Formula & Functional & Chemical potential for surface clearing [eV] & Average surface stress [N/m] & Distance to the nearest boundary in the phase diagram [eV] & E_seg [eV] \\
\hline
B in Si(001) under −4% strain exposed to I at Δμ_I = −0.76 eV & r2SCAN meta-GGA & -0.970 & -0.669 & 0.076 & -0.0667 \\